Simulation summary

WMoSe4 (space group P-6m2), -1.5% isotropic strain within the (0001) plane by PBE+D3(BJ) => out-of-plane strain ε_⊥ for the (0001) orientation 0.608 %
Si5P6O25 (space group R-3), +3.6% biaxial strain in the (0001) plane by PBE => out-of-plane strain ε_⊥ for the (0001) orientation -2.512 %
In2GaAlSb4 (space group P3m1), +1.2% isotropic strain within the (0001) plane by PBEsol => out-of-plane strain ε_⊥ for the (0001) orientation -0.647 %
TaMoS2Se2 (space group P3m1), -2.25% isotropic strain within the (0001) plane by PBE+D3(BJ) => out-of-plane strain ε_⊥ for the (0001) orientation 0.770 %
Mo2S3Se (space group P-3m1), +1% isotropic strain within the (0001) plane by PBE+D3(BJ) => out-of-plane strain ε_⊥ for the (0001) orientation -0.347 %
GaAlAs2 (space group P3m1), +3.6% biaxial strain in the (0001) plane by r2SCAN => out-of-plane strain ε_⊥ for the (0001) orientation -1.266 %
Ga4TeSe2S (space group P3m1), -1.5% isotropic strain within the (0001) plane by PBE+D3(BJ) => out-of-plane strain ε_⊥ for the (0001) orientation 1.010 %
Sc3InAlN5 (space group R3m), +3% biaxial strain in the (0001) plane by PBEsol => out-of-plane strain ε_⊥ for the (0001) orientation -1.359 %
TiTa2V5C4 (space group P3m1), -4.5% isotropic strain within the (0001) plane by PBEsol => out-of-plane strain ε_⊥ for the (0001) orientation 2.482 %
CaCd2As2 (space group P-3m1), +1.5% isotropic strain within the (0001) plane by PBE => out-of-plane strain ε_⊥ for the (0001) orientation -1.025 %
MnTe (space group P63/mmc), +3.6% biaxial strain in the (0001) plane by PBEsol => out-of-plane strain ε_⊥ for the (0001) orientation -3.055 %
delafossite CuRhO2, +1.2% isotropic strain within the (0001) plane by PBE => out-of-plane strain ε_⊥ for the (0001) orientation -0.902 %
TiS (space group P63/mmc), +1.5% isotropic strain within the (0001) plane by LDA => out-of-plane strain ε_⊥ for the (0001) orientation -1.051 %
Ge2SbGaTe5 (space group P3m1), +1.6% biaxial strain in the (0001) plane by rev-vdW-DF2 => out-of-plane strain ε_⊥ for the (0001) orientation -1.891 %
Pt2HgTe3 (space group P-3m1), -2% biaxial strain in the (0001) plane by r2SCAN => out-of-plane strain ε_⊥ for the (0001) orientation 2.198 %
quartz-type AlAsO4, +2% isotropic strain within the (0001) plane by PBE => out-of-plane strain ε_⊥ for the (0001) orientation -0.895 %